Formula, Space group, Case, Functional, Energy of formation [eV]
Al2RuHf6, P-62m, "neutral Hf vacancy defect (Vac_Hf) (13-fold site), 27-atom supercell, referenced to the pure elements", DFT-r2SCAN, 3.24